Simulation summary

ZnWO4 (space group P2/c), neutral F interstitial, 24-atom cell | HSE06@PBE (remark: doubtful) | theoretical width of the largest electronic gap close to E_F: 2.842 eV
WMoSe4 (space group P-6m2, no. 187), V(Mo)^0, 24-atom cell, chemical potentials of the pure elements | PBE+D3(BJ) | formation energy E_f: 5.30 eV
Hf2NbTa2C5 (space group Imm2, no. 44) | SCAN | electronic density of states near the Fermi level (within about 0.4 eV): 0.272 states/eV per atom
t-elemental selenium, As(Se), 1 out of 27 | rev-vdW-DF2 (remark: doubtful: it includes the strain energy of another functional's geometry) | ΔE_sub: 0.18 eV
stishovite (silicon dioxide) (space group P42/mnm, no. 136), (100) facet, 8.4 Å thick layer | RPBE | IP: 8.53 eV; vs expt.: SiO2 (amorphous): ionisation energy = 9.4 eV
In5GaS6, Ge(In) (site 2 of 3) in a sheet, 1 out of 15 | MACE-MPA-0+D3(BJ) (machine-learned potential) | ΔE_sub: 0.75 eV
In4AsP2Sb (space group I-42m, no. 121) | hybrid DFT (HSE06) (remark: doubtful: it includes the strain energy of another functional's geometry) | mixing energy relative to In4P3Sb and In4As3Sb in the I-42m structure: 7.274 meV per atom
Ca2BiNbO6 (space group Amm2, no. 38), Pb(Ca), 1 out of 8 | DFT (r2SCAN) | ΔE_sub: 4.11 eV
TiCrP (space group P-62m, no. 189) | DFT (PBEsol) | electronic density of states near the Fermi level (within about 0.2 eV): 0.527 states/eV per atom
rock-salt magnesium sulphide (110) surface (space group Fm-3m, no. 225), 7.3 Å thick layer | PBE+D3(BJ) (remark: doubtful: it includes the strain energy of another functional's geometry) | surface energy γ: 1.31 J/m²
PbMgSe2 (11-20) surface (space group R-3m, no. 166), 8.1 Å thick layer | SCAN (remark: doubtful: it includes the strain energy of another functional's geometry) | surface energy γ: 0.39 J/m²
BaCaF4 (11-20) surface (space group R-3m, no. 166), 8.4 Å thick layer | HSE06@PBE | electron affinity (EA): 0.78 eV